Cu4AlGaS6 (Cm), +2.4% biaxial strain in the (001) plane, other dimensions held; PBEsol; lowest optical phonon frequency at Γ (imaginary shown as negative) 71.22 1/cm